Computed values

| compound | space group | system | measured | functional | remark | result |
|---|---|---|---|---|---|---|
| Mg2CdZn3O6 | P3m1 | - | - | DFT-LDA | - | electron effective mass 0.24 m_e |
| rhombohedral Hf₂N₂Ti | R3̄m, rhombohedral | - | - | r2SCAN meta-GGA | - | volume 13.0 Å³/atom |
| rhombohedral CdS₅Sn₄ | R3̄m, rhombohedral | - | - | r2SCAN meta-GGA | doubtful: differences from other cells or methods may come from unequal k-meshes, smearings or other settings | lowest optical phonon at the zone centre (negative if imaginary) -36.91 cm⁻¹ |
| orthorhombic CsHSn | Ama2, orthorhombic | +1.5% shear deformation between [010] and [100] | - | PET-MAD-S 1.6 (machine-learned potential) | - | lowest optical phonon at the zone centre (negative if imaginary) 32.76 cm⁻¹ |
| delafossite CuGaO2 | R-3m | - | - | HISS | doubtful: it includes the strain energy of another functional's geometry | energy relative to the P63/mmc structure -0.03 meV/atom |
| tetragonal Rh₃TaTi₂ | P4/mmm, tetragonal | - | - | DFT (PBEsol) | - | bulk modulus 228 GPa |
| hexagonal CaSnZn | P6₃mc, hexagonal | pressure: 1 GPa | - | DFT (PBEsol) | - | lowest optical phonon at the zone centre (negative if imaginary) 92.00 cm⁻¹ |
| tetragonal CHf₂N₃Nb₂ | P4mm, tetragonal | - | - | r2SCAN+rVV10 | - | volume 11.3 Å³/atom |
| rhombohedral CaO₃Zr | R3̄, rhombohedral | - | - | rigid-ion Morse (force field) | without LO-TO splitting | highest zone-center phonon 760 cm-1 |
| tetragonal La₂O₅Se₂Zr₂ | I4/mmm, tetragonal | pressure: 6 GPa | - | HSE06 hybrid DFT | - | lattice constant a 4.013 Å; lattice constant c 24.28 Å; density 5.930 g/cm³; mean distance to the nearest neighbour 2.289 Å; mean distance from the Se site to its 14 nearest neighbours 3.241 Å |
| tetragonal K₂RbSe₄Ta | I4̄2m, tetragonal | - | - | DFT (PBEsol) | - | volume 36.4 Å³/atom |
| rhombohedral CSiSnTi | R3m, rhombohedral | - | - | r2SCAN meta-GGA | - | magnetic moment 0.46 μB/atom |
| orthorhombic perovskite GeMgO₃ | - | - | GeMgO3 (phase not stated): formation enthalpy = -1208.3 kJ/mol, or -2.5046 eV/atom (298 K) | HSE06 hybrid DFT | - | formation energy -2.11 eV/atom |
| Li2TlAsI6 | R-3 | +2% uniaxial strain along [0001], other dimensions held | - | optB88-vdW | - | energy relative to the unstrained cell 0.654 meV/atom; uniaxial stress, positive in tension 0.272 GPa |
| GaAl2BN4 | I-4 | - | - | AM05 | - | hole mass (harmonic mean over directions) 0.622 m_e |
| rhombohedral Lu₄O₉Sr₃ | R32, rhombohedral | - | - | HSE06 hybrid DFT | - | computed smallest direct gap 4.751 eV |
| cubic AgLa₅S₈ | F4̄3m, cubic | - | - | optB86b-vdW | doubtful: it includes the strain energy of another functional's geometry | formation energy -1.98 eV/atom |
| tetragonal CuO₂P | I4̄2d, tetragonal | lattice fixed to that of CuBO₂ | - | HISS | - | density of states within about 0.2 eV of the Fermi level 0.275 states/eV per atom |
| tetragonal Co₂NbNi | P4/mmm, tetragonal | - | - | r2SCAN meta-GGA | - | volume 11.9 Å³/atom |
| Zn3Se2Te | Imm2 | +3% biaxial strain in the (001) plane | - | SevenNet-l3i5+D3(BJ) (machine-learned potential) | - | energy relative to the unstrained cell 6.332 meV/atom; mean in-plane stress, positive in tension 1.380 GPa |
| hexagonal Hf₂N₆TiZr₃ | P6̄2m, hexagonal | - | - | HSE06 hybrid DFT | - | density of states within about 0.4 eV of the Fermi level 0.231 states/eV per atom |
| orthorhombic Ag₂GeS₄Sr | I222, orthorhombic | - | - | DFT (PBEsol) | doubtful: the gap is so narrow that the bands may be inverted | electron effective mass 0.24 m_e |
| monoclinic CuS₂SeSn | C2/m, monoclinic | - | - | r2SCAN+rVV10 | - | computed band gap 0.00 eV |
| MgPt2Al | I4/mmm | - | - | AM05+SOC | - | density of states within about 0.2 eV of the Fermi level 0.261 states/eV per atom; mean Fermi velocity 8.888 10⁵ m/s |